monoclinic NaCu₇O₄ (C2/m)
functional: DFT (PBEsol)
electron effective mass: 1.76 mₑ

tetragonal Rb₂InAlSe₄ (I-42m)
functional: DFT (LDA)
electron effective mass: 0.23 mₑ

orthorhombic TiSiO₄ (Cmmm), ε_biax = +0.5% in the (001) plane
functional: DFT (r2SCAN)
electron effective mass: 0.91 mₑ

SnO, sheet, uniaxial strain ε_xx = +4.8%, x ∥ shortest lattice vector
functional: DFT (PBE)
remark: doubtful
electron effective mass: 1.02 mₑ

triclinic BiPF₁₀ (P-1), (010) in-plane biaxial strain of +3%, no out-of-plane cell relaxation
functional: PBE+D3(BJ)
electron effective mass: 1.98 mₑ

orthorhombic Ca₂ZrTiO₆ (Pmm2)
functional: DFT (PBE)
remark: doubtful
electron effective mass: 1.02 mₑ

InGaSe₂, sheet
functional: DFT (PBEsol)
electron effective mass: 0.15 mₑ

trigonal MgCdZnTe₃ (P3m1)
functional: DFT (r2SCAN)
electron effective mass: 0.14 mₑ